Computed values

[LDA+SOC] Ge2SbAlSe5 [P3m1, #156], 2D sheet, number of layers: 1 (remark: doubtful): E_vac − E_VBM = 5.85 eV